Computed values

PBEsol gives CaMgTe2 [P4/mmm, no. 123] a formation energy from the elements of -1.20 eV atom⁻¹.